Calculated properties

- OH/H-terminated Ge(100)-(2×1), one of each per dimer, with all OH groups on the same side of the dimer row, reaction O-H* + AlMe2(OiPr) → O-AlMe(OiPr)* + CH4 (first ligand exchange), 1.28 nm² surface cell: r2SCAN+rVV10 product-state bond length of the newly formed Al–O bond 1.70 angstrom